Simulation summary

1. orthorhombic LiC(011) on a triclinic In4Sn3O12(001) substrate: r2SCAN+rVV10 with HSE06 band edges valence band offset Ev(LiC) − Ev(In4Sn3O12) 0.561 eV, conduction band offset Ec(LiC) − Ec(In4Sn3O12) 2.42 eV
2. tetragonal BaAu2O4(100) on an orthorhombic Ag3PS4(110) substrate: r2SCAN+rVV10 with HSE06 band edges valence band offset Ev(BaAu2O4) − Ev(Ag3PS4) -0.488 eV, conduction band offset Ec(BaAu2O4) − Ec(Ag3PS4) 0.221 eV
3. tetragonal BaO2(110) on an orthorhombic AlInN2(110) [wurtzite (10-10)] substrate: r2SCAN+rVV10 with HSE06 band edges valence band offset Ev(BaO2) − Ev(AlInN2) -0.659 eV, conduction band offset Ec(BaO2) − Ec(AlInN2) 0.683 eV
4. monoclinic PaOBr3(001) on a tetragonal LaOF(100) substrate: r2SCAN+rVV10 with HSE06 band edges valence band offset Ev(PaOBr3) − Ev(LaOF) -1.22 eV, conduction band offset Ec(PaOBr3) − Ec(LaOF) -4.81 eV
5. tetragonal InGaAs2(001) [zincblende (100)] on a cubic Si(100) substrate: r2SCAN+rVV10 with HSE06 band edges valence band offset Ev(InGaAs2) − Ev(Si) -0.313 eV, conduction band offset Ec(InGaAs2) − Ec(Si) -0.869 eV
6. cubic antiperovskite Ca3PN(100) on a cubic BaZrO3(100) substrate: r2SCAN+rVV10 with HSE06 band edges valence band offset Ev(Ca3PN) − Ev(BaZrO3) 3.61 eV, conduction band offset Ec(Ca3PN) − Ec(BaZrO3) 0.546 eV
7. tetragonal ZnF2(100) on a cubic Si(100) substrate, coincidence cell 2: r2SCAN+rVV10 with HSE06 band edges valence band offset Ev(ZnF2) − Ev(Si) -4.88 eV, conduction band offset Ec(ZnF2) − Ec(Si) 0.157 eV
8. γ-Sr2GeSe4(010) on a tetragonal InGaAs2(100) [zincblende (110)] substrate: r2SCAN+rVV10 with HSE06 band edges valence band offset Ev(Sr2GeSe4) − Ev(InGaAs2) -1.07 eV, conduction band offset Ec(Sr2GeSe4) − Ec(InGaAs2) 1.00 eV
9. Fm-3m SnTe(100) on I4/mmm Cs2HgO2(001): r2SCAN+rVV10 with HSE06 band edges valence band offset Ev(SnTe) − Ev(Cs2HgO2) 0.431 eV, conduction band offset Ec(SnTe) − Ec(Cs2HgO2) -2.72 eV
10. R-3m Ba2NF(01-12) on R-3c Al2O3(0001), fit 2: r2SCAN+rVV10 with HSE06 band edges valence band offset Ev(Ba2NF) − Ev(Al2O3) 4.40 eV, conduction band offset Ec(Ba2NF) − Ec(Al2O3) -1.96 eV
11. Pna21 ZnGeN2(010) on Pnma GeSe(001): r2SCAN+rVV10 with HSE06 band edges valence band offset Ev(ZnGeN2) − Ev(GeSe) -1.56 eV, conduction band offset Ec(ZnGeN2) − Ec(GeSe) 0.374 eV
12. Pmc21 AlInN2(010) [wurtzite (10-10)] on I-4 ZnGa2S4(100): r2SCAN+rVV10 with HSE06 band edges valence band offset Ev(AlInN2) − Ev(ZnGa2S4) 0.107 eV, conduction band offset Ec(AlInN2) − Ec(ZnGa2S4) -0.950 eV
13. antifluorite Na2Te(110) on a rhombohedral Al2O3(01-12) substrate: r2SCAN+rVV10 with HSE06 band edges valence band offset Ev(Na2Te) − Ev(Al2O3) 3.03 eV, conduction band offset Ec(Na2Te) − Ec(Al2O3) -2.45 eV
14. monoclinic Zn2V2O7(021) on a trigonal ZrS2(0001) substrate: r2SCAN+rVV10 with HSE06 band edges valence band offset Ev(Zn2V2O7) − Ev(ZrS2) -2.02 eV, conduction band offset Ec(Zn2V2O7) − Ec(ZrS2) -0.240 eV
15. cubic AlP(110) on a cubic Ge(110) substrate: r2SCAN+rVV10 with HSE06 band edges valence band offset Ev(AlP) − Ev(Ge) -1.96 eV, conduction band offset Ec(AlP) − Ec(Ge) -0.370 eV
16. cubic ScN(100) on a hexagonal AlN(10-10) substrate: r2SCAN+rVV10 with HSE06 band edges valence band offset Ev(ScN) − Ev(AlN) 1.85 eV, conduction band offset Ec(ScN) − Ec(AlN) -2.87 eV
17. I4/mmm KrF2(101) on Fm-3m CaO(100): r2SCAN+rVV10 with HSE06 band edges valence band offset Ev(KrF2) − Ev(CaO) -1.49 eV, conduction band offset Ec(KrF2) − Ec(CaO) -2.16 eV
18. trigonal HfS2(0001) on a tetragonal InGaP2(100) [zincblende (110)] substrate: r2SCAN+rVV10 with HSE06 band edges valence band offset Ev(HfS2) − Ev(InGaP2) -1.29 eV, conduction band offset Ec(HfS2) − Ec(InGaP2) -1.22 eV
19. Aea2 Si2CN4(100) on Fm-3m PbSe(110): r2SCAN+rVV10 with HSE06 band edges valence band offset Ev(Si2CN4) − Ev(PbSe) -2.02 eV, conduction band offset Ec(Si2CN4) − Ec(PbSe) 3.44 eV
20. cubic InP(110) on a tetragonal RuIn3(101) substrate: r2SCAN+rVV10 with HSE06 band edges valence band offset Ev(InP) − Ev(RuIn3) -0.351 eV, conduction band offset Ec(InP) − Ec(RuIn3) 0.472 eV
21. rhombohedral YOF(0001) on a trigonal BaMg2Sb2(0001) substrate: r2SCAN+rVV10 with HSE06 band edges valence band offset Ev(YOF) − Ev(BaMg2Sb2) -4.62 eV, conduction band offset Ec(YOF) − Ec(BaMg2Sb2) 0.872 eV
22. orthorhombic RuGa2(010) on an orthorhombic BaBr2(001) substrate: r2SCAN+rVV10 with HSE06 band edges valence band offset Ev(RuGa2) − Ev(BaBr2) 3.11 eV, conduction band offset Ec(RuGa2) − Ec(BaBr2) -1.49 eV
23. Fm-3m Mg2Si(111) on Fm-3m SrCl2(111): r2SCAN+rVV10 with HSE06 band edges valence band offset Ev(Mg2Si) − Ev(SrCl2) 5.59 eV, conduction band offset Ec(Mg2Si) − Ec(SrCl2) -0.515 eV
24. Fddd Sc2S3(111) on R-3m LaCuO2(11-20): r2SCAN+rVV10 with HSE06 band edges valence band offset Ev(Sc2S3) − Ev(LaCuO2) -0.0863 eV, conduction band offset Ec(Sc2S3) − Ec(LaCuO2) -1.97 eV
25. cubic SrTiO3(110) on an orthorhombic Sc2Se3(001) substrate: r2SCAN+rVV10 with HSE06 band edges valence band offset Ev(SrTiO3) − Ev(Sc2Se3) -1.88 eV, conduction band offset Ec(SrTiO3) − Ec(Sc2Se3) 0.204 eV
26. tetragonal MgF2(110) on a cubic InP(110) substrate: r2SCAN+rVV10 with HSE06 band edges valence band offset Ev(MgF2) − Ev(InP) -6.01 eV, conduction band offset Ec(MgF2) − Ec(InP) 2.24 eV
27. tetragonal GeO2(110) on a tetragonal AlInAs2(100) [zincblende (110)] substrate: r2SCAN+rVV10 with HSE06 band edges valence band offset Ev(GeO2) − Ev(AlInAs2) -2.68 eV, conduction band offset Ec(GeO2) − Ec(AlInAs2) -0.325 eV
28. Fm-3m PbSe(110) on Pnma GdAlO3(100), fit 2: r2SCAN+rVV10 with HSE06 band edges (remark: 4f levels left out) valence band offset Ev(PbSe) − Ev(GdAlO3) 3.19 eV, conduction band offset Ec(PbSe) − Ec(GdAlO3) -3.33 eV
29. rhombohedral LaAlO3(0001) on an orthorhombic Si2N2O(110) substrate: r2SCAN+rVV10 with HSE06 band edges valence band offset Ev(LaAlO3) − Ev(Si2N2O) -1.93 eV, conduction band offset Ec(LaAlO3) − Ec(Si2N2O) -3.34 eV
30. Fm-3m CaF2(111) on F-43m BP(111)B: r2SCAN+rVV10 with HSE06 band edges valence band offset Ev(CaF2) − Ev(BP) -4.69 eV, conduction band offset Ec(CaF2) − Ec(BP) 2.85 eV
31. P4/nmm Bi2OS2(001) on Fm-3m SnTe(100): r2SCAN+rVV10 with HSE06 band edges valence band offset Ev(Bi2OS2) − Ev(SnTe) -1.53 eV, conduction band offset Ec(Bi2OS2) − Ec(SnTe) -0.848 eV
32. orthorhombic CaTiO3(010) on a pyrochlore Ca2Ta2O7(100) substrate, coincidence cell 2: r2SCAN+rVV10 with HSE06 band edges valence band offset Ev(CaTiO3) − Ev(Ca2Ta2O7) -1.91 eV, conduction band offset Ec(CaTiO3) − Ec(Ca2Ta2O7) -1.69 eV